With DFT (r2SCAN), we obtain for the (111) surface of Fe3Ir in Fm-3m (ending in half a plane of Fe over Fe and Ir) a displacement of surface iron atoms away from the middle of the slab of -0.29 Å.
With r²SCAN+U, we obtain for a (110) slab of CrVO4-type TiPO4 in Cmcm, #63 (P-terminated, with O beneath) a displacement of surface phosphorus atoms away from the middle of the slab of 0.16 Å.
Calculations on a (331) slab of antifluorite Be2C (Be-terminated, with C beneath) with DFT (r2SCAN) yield a displacement of surface beryllium atoms away from the middle of the slab of -0.09 Å.
With r²SCAN+U, we obtain for a (010) slab of orthorhombic BaFe3(PO4)3 in Imma, #74 (terminated by half a layer of O, with half a layer of BaPO2, half a layer of O and FeO2 beneath) a displacement of surface oxygen atoms away from the middle of the slab of -0.20 Å.
Calculations on a (001) slab of monoclinic PdAuF4 in C2/c, #15 (terminated by half a layer of Au, with F beneath) with DFT (r2SCAN) yield a displacement of surface gold atoms away from the middle of the slab of -0.60 Å.
With r²SCAN+rVV10, we obtain for a (100) slab of orthorhombic Cs2MgCl4 in Pnma, #62 (Cs-terminated, with 2 Cl, Cl, Mg and Cs beneath) a displacement of surface cesium atoms away from the middle of the slab of 0.03 Å.
With DFT (r2SCAN), we obtain for a (110) slab of cubic Y6In2O in Fm-3m, #225 (terminated by half a layer of Y, with Y2In2O beneath) a displacement of surface yttrium atoms away from the middle of the slab of -0.01 Å.
Calculations on the (10-12) surface of LuCuSi in P63/mmc (ending in CuSi over 2 Lu) with DFT (r2SCAN) yield a displacement of surface copper atoms away from the middle of the slab of -0.73 Å and a displacement of surface silicon atoms away from the middle of the slab of -0.29 Å.
With DFT (r2SCAN), we obtain for the (010) surface of ZrNbO4 in C2/m (ending in ZrNbO4 over ZrNbO4) a displacement of surface zirconium atoms away from the middle of the slab of 0.01 Å and a displacement of surface niobium atoms away from the middle of the slab of -0.15 Å.
Calculations on a (100) slab of tetragonal SnMoO4 in I41md, #109 (O-terminated, with SnMoO2 beneath) with DFT (r2SCAN) yield a displacement of surface oxygen atoms away from the middle of the slab of -0.02 Å.
Calculations on a (11-1) slab of monoclinic Cs2NaCoF6 in C2/m, #12 (Cs-terminated, with F beneath) with r²SCAN+U yield a displacement of surface cesium atoms away from the middle of the slab of -0.27 Å.
Calculations on the (001) surface of beta-GeS2 in P21/c (ending in 3 S over 2 S) with r²SCAN+rVV10 yield a displacement of surface sulfur atoms away from the middle of the slab of 0.02 Å.
With r²SCAN+U, we obtain for the (100) surface of FeNbO4 in C2/m (ending in O over Nb) a displacement of surface oxygen atoms away from the middle of the slab of -0.30 Å.
Calculations on the (10-11) surface of Ag7ZnF12 in R-3 (ending in half a plane of Ag over F) with DFT (r2SCAN) yield a displacement of surface silver atoms away from the middle of the slab of -0.11 Å.
With DFT (r2SCAN), we obtain for a (001) slab of tetragonal Ca5Pd2In in I4/mcm, #140 (terminated by half a layer of In, with 2 Ca beneath) a displacement of surface indium atoms away from the middle of the slab of -0.28 Å.
With DFT (r2SCAN), we obtain for a (100) slab of tetragonal Y2CdGe2 in P4/mbm, #127 (terminated by half a layer of Cd, with Ge beneath) a displacement of surface cadmium atoms away from the middle of the slab of -0.10 Å.
Calculations on a (110) slab of tetragonal Mg2ZnN2 in I4/mmm, #139 (Mg2ZnN2-terminated, with Mg2ZnN2 beneath) with DFT (r2SCAN) yield a displacement of surface magnesium atoms away from the middle of the slab of -0.07 Å, a displacement of surface zinc atoms away from the middle of the slab of 0.21 Å and a displacement of surface nitrogen atoms away from the middle of the slab of 0.01 Å.
Calculations on a (001) slab of orthorhombic Mg2Ir2Ge in Immm, #71 (Mg-terminated, with Ir2Ge beneath) with DFT (r2SCAN) yield a displacement of surface magnesium atoms away from the middle of the slab of -0.25 Å.
Calculations on a (01-12) slab of rhombohedral ZnRhF6 in R-3, #148 (F-terminated, with 2 F beneath) with DFT (r2SCAN) yield a displacement of surface fluorine atoms away from the middle of the slab of 0.08 Å.
Calculations on the (111) surface of SrSbSe2F in P4/nmm (ending in Sr over Se) with r²SCAN+rVV10 yield a displacement of surface strontium atoms away from the middle of the slab of -0.28 Å.
Calculations on the (10-11) surface of Ba2TeSe in R-3m (ending in half a plane of Se over Ba) with r²SCAN+rVV10 yield a displacement of surface selenium atoms away from the middle of the slab of -0.29 Å.
With DFT (r2SCAN), we obtain for a (100) slab of tetragonal TiCuGe2 in P4/nmm, #129 (TiCuGe2-terminated, with TiCuGe2 beneath) a displacement of surface titanium atoms away from the middle of the slab of -0.22 Å, a displacement of surface copper atoms away from the middle of the slab of -0.10 Å and a displacement of surface germanium atoms away from the middle of the slab of 0.13 Å.
Calculations on a (110) slab of rock-salt SnP in Fm-3m, #225 (SnP-terminated, with SnP beneath) with DFT (r2SCAN) yield a displacement of surface tin atoms away from the middle of the slab of -0.13 Å and a displacement of surface phosphorus atoms away from the middle of the slab of 0.06 Å.
With DFT (r2SCAN), we obtain for a (10-1) slab of α-Hf2O(PO4)2 (HfO3-terminated, with O beneath) a displacement of surface hafnium atoms away from the middle of the slab of -0.38 Å.